First-principles data

PBEsol ΔSCF on r2SCAN+rVV10 geometries run on bare Mo(110), C atom (bonded to 3 C, and to Mo of the surface) of intact adsorbed benzaldehyde, coverage 0.89 per nm² (remark: its lab check passed, but had no case like this) finished: C 1s binding energy (referenced to the Fermi level, calibrated to one measured line) = 284.68 eV
HSE06 ΔSCF on r2SCAN+rVV10 geometries run on gaseous bis(1-dimethylamino-2-methyl-2-propoxo)germanium (Ge(dmamp)2), C atom (bonded to 3 H and C; the higher in binding energy of 2 such; one of 2 alike), molecule in vacuo finished: C 1s XPS binding energy on the vacuum scale with single-line experimental calibration = 289.91 eV, ΔBE(C 1s) vs. gas-phase CH₄ (reference C bonded to 4 H) = -0.93 eV
r2SCAN ΔSCF on r2SCAN+rVV10 geometries run on amorphous HfO₂ with a surface OH density of 6.7 nm⁻², C atom (in C5HF6O2; bonded to H and 2 C) of reacted hexafluoroacetylacetone (enol) (split into C5HF6O2 (on Hf) and H (on O)), at a coverage of 0.84/nm² (remark: its lab check passed, but had no case like this; one small patch, and a learned potential made the glass; other products may be lower) finished: C 1s binding energy (referenced to the vacuum level of the adsorbate-free surface, calibrated to one measured line) = 289.36 eV
PBEsol ΔSCF on r2SCAN+rVV10 geometries run on OH-terminated α-cristobalite SiO₂(101) bearing 4.9 single Si–OH groups per square nanometer, C atom (bonded to 2 H and 2 C; one of 2 alike) of intact adsorbed Mg(EtCp)2, at a coverage of 0.61/nm² (remark: its lab check passed, but had no case like this) finished: C 1s binding energy (referenced to the vacuum level of the adsorbate-free surface, calibrated to one measured line) = 289.65 eV
HSE06 ΔSCF on r2SCAN+rVV10 geometries run on hydroxylated anatase TiO2(001), with 4.7 terminal OH per nm², C atom (in C6H19N2Si, which has no bond to the surface; bonded to 3 H and N; C-N 1.46 Å) of reacted SiMe2(NMe2)2 (turned into C6H19N2Si (with H from the slab, with no bond to the surface)), coverage 0.78 per nm² (remark: its lab check passed, but had no case like this; the real surface's full reconstruction is left out; other products may be lower) finished: C 1s binding energy (referenced to the vacuum level of the adsorbate-free surface, calibrated to one measured line) = 291.18 eV
RPBE ΔSCF on r2SCAN+rVV10 geometries run on clean W(110), C atom (in C2H5Al; bonded to 3 H and C) of reacted AlEt3 (split into C2H5Al (on W) and 2 × C2H5 (on W)), at a coverage of 0.88/nm² (remark: its lab check passed, but had no case like this; other products may be lower; the hole is probably overscreened in this small cell; a charge-transfer final state, so the main line may lie higher) finished: C 1s binding energy (referenced to the Fermi level, calibrated to one measured line) = 285.15 eV
HSE06 ΔSCF on r2SCAN+rVV10 geometries run on diamond(100)-(2×1), with one H on each dimer atom, surface C atom (bonded to 4 C; 0.8 Å below the surface's top heavy atom; one of 16 alike) finished: C 1s XPS binding energy on the vacuum scale with single-line experimental calibration = 288.38 eV, C 1s core-level shift with respect to the substrate line = 0.05 eV
RPBE ΔSCF on r2SCAN+rVV10 geometries run on bare Ru(0001), C atom (bonded to 2 H, C and Ga, and to Ru of the surface; one of 3 alike) of intact adsorbed GaEt3, coverage 0.99 per nm² (remark: its lab check passed, but had no case like this; at best metastable, as a reacted form is lower) finished: C 1s binding energy (referenced to the Fermi level, calibrated to one measured line) = 283.55 eV
PBEsol ΔSCF on r2SCAN+rVV10 geometries run on clean Cu(111), C atom (bonded to 3 H and C; one of 4 alike) of intact adsorbed SiH3(NiPr2), at a coverage of 1.14/nm² (remark: its lab check passed, but had no case like this; at best metastable, as a reacted form is lower; the hole is probably overscreened in this small cell) finished: C 1s binding energy (referenced to the Fermi level, calibrated to one measured line) = 284.51 eV
PBEsol ΔSCF on r2SCAN+rVV10 geometries run on clean Rh(111), C atom (bonded to 3 H and C) of intact adsorbed BuSH, at a coverage of 1.01/nm² (remark: its lab check passed, but had no case like this; at best metastable, as a reacted form is lower) finished: C 1s binding energy (referenced to the Fermi level, calibrated to one measured line) = 284.25 eV
PBEsol ΔSCF on r2SCAN+rVV10 geometries run on fluorinated wurtzite ZnO(10-10), with 11.9 F per nm², C atom (in CHO2; bonded to H and 2 O) of reacted HCOOH (split into CHO2 (on Zn) and H (on O)), at a coverage of 0.75/nm² (remark: its lab check passed, but had no case like this; the surface is metastable, as it has a lower form; other products may be lower; less sure, as electrons probably drifted into a level that the hole pulls down) finished: C 1s binding energy (referenced to the vacuum level of the adsorbate-free surface, calibrated to one measured line) = 294.89 eV
r2SCAN ΔSCF on r2SCAN+rVV10 geometries run on clean surface of InGaZnO₄ in the amorphous phase, C atom (bonded to H, 2 C and Co; one of 5 alike) of intact adsorbed CoCp(CO)2, at a coverage of 0.86/nm² (remark: its lab check passed, but had no case like this; one small patch, and a learned potential made the glass; a bond of the surface opens) finished: C 1s binding energy (referenced to the vacuum level of the adsorbate-free surface, calibrated to one measured line) = 290.87 eV